Formula	Symmetry	Method	Result
Ca$_{2}$AuGa$_{7}$	P$\bar{4}$m2	r²SCAN	Ca 3d projected DOS at the Fermi level (states/eV per Ca atom) 0.18; Au 5d projected DOS at the Fermi level (states/eV per Au atom) 0.091; Ga 4s projected DOS at the Fermi level (states/eV per Ga atom) 0.033; Ga 4p projected DOS at the Fermi level (states/eV per Ga atom) 0.18
Y$_{2}$Ni$_{2}$Te	P$\bar{6}$m2	r²SCAN	Y 4d projected DOS at the Fermi level (states/eV per Y atom) 0.98; Ni 3d projected DOS at the Fermi level (states/eV per Ni atom) 0.92; Te 5s projected DOS at the Fermi level (states/eV per Te atom) 0.013; Te 5p projected DOS at the Fermi level (states/eV per Te atom) 0.10
La3NiZn3	Imm2	r²SCAN	La 5d projected DOS at the Fermi level (states/eV per La atom) 1.22; La 4f projected DOS at the Fermi level (states/eV per La atom) 0.14; Ni 3d projected DOS at the Fermi level (states/eV per Ni atom) 0.33; Zn 3d projected DOS at the Fermi level (states/eV per Zn atom) 0.012
Ti7VN8	Fm-3m	r²SCAN	Ti 3d projected DOS at the Fermi level (states/eV per Ti atom) 0.62; V 3d projected DOS at the Fermi level (states/eV per V atom) 0.54; N 2p projected DOS at the Fermi level (states/eV per N atom) 0.099
MgRh3B	Pm-3m	r²SCAN	Rh 4d projected DOS at the Fermi level (states/eV per Rh atom) 0.89; B 2p projected DOS at the Fermi level (states/eV per B atom) 0.11
Nb$_{5}$Ru$_{6}$Zn	Cmmm	r²SCAN	Nb 4d projected DOS at the Fermi level (states/eV per Nb atom) 1.02; Ru 4d projected DOS at the Fermi level (states/eV per Ru atom) 0.74; Zn 3d projected DOS at the Fermi level (states/eV per Zn atom) 0.006
La2B3Br	P-6m2	r²SCAN	La 5d projected DOS at the Fermi level (states/eV per La atom) 0.89; La 4f projected DOS at the Fermi level (states/eV per La atom) 0.15; B 2p projected DOS at the Fermi level (states/eV per B atom) 0.099; Br 4p projected DOS at the Fermi level (states/eV per Br atom) 0.022
MnPt$_{6}$Zn$_{5}$	Cmmm	r²SCAN	Mn 3d projected DOS at the Fermi level (states/eV per Mn atom) 0.21; Pt 5d projected DOS at the Fermi level (states/eV per Pt atom) 0.19; Zn 3d projected DOS at the Fermi level (states/eV per Zn atom) 0.008